Simulation summary

DFT-LDA run on trigonal AlAsPTl [P3m1], in the unit cell of InAlPAs (remark: doubtful: the gap is so narrow that the bands may be crossed or inverted) finished: calculated Eg = 0.02 eV
vdW-DF3-opt2 run on trigonal PtSSe [P-3m1] finished: volume per atom = 19.5 Å³/atom